* HgBa2Se2F2 (P-4m2, No. 115): SevenNet-0+D3(BJ) (machine-learned potential) formation energy -2.36 eV/atom